Computed values

At the DFT (LDA) level, the (11-20) surface of Al5PAs3Sb (R3m) (4.0 Å film) shows an ionization potential of 5.8 eV.
According to DFT (PBEsol), the (0001) surface of Mo3TlTe3 (P63/m) (9.1 Å film) has an ionization potential of 4.5 eV.
At the DFT (r2SCAN) level, ordered AlP0.2As0.8(100) surface (I-4, no. 82) (17.8 Å slab) shows an ionization potential of 4.9 eV.
According to DFT (PBEsol), the (11-20) surface of MgBi2TiO6 (R-3) (5.6 Å film) has an ionization potential of 5.3 eV.
At the MS2 level, the (110) surface of LiGaS2 (lithium gallium sulfide) (I-42d, no. 122) (10.0 Å slab) shows an ionization potential of 6.6 eV.
According to PW91, ordered Ga0.5Al0.5As(100) surface (Pmn21, no. 31) (8.1 Å slab) has an ionization potential of 5.4 eV.
According to rev-vdW-DF2, a sheet of CdMnCl4 (C2/m) (1 layer) has an ionization potential of 6.6 eV.
At the optB86b-vdW level, a 2D sheet of BiSbSe2Te (C2/m, no. 12) (N = 2 layers) shows an ionization potential of 5.4 eV.